Computed values

CdI2O2Sr2 in C2/m | MACE-MPA-0 (machine-learned potential) | softest optical mode frequency at q = 0 (negative if unstable) 48.86 cm^-1
Ca4ClSbSe2 in I4/mmm | MACE-MPA-0 (machine-learned potential) | softest optical mode frequency at q = 0 (negative if unstable) 69.86 cm^-1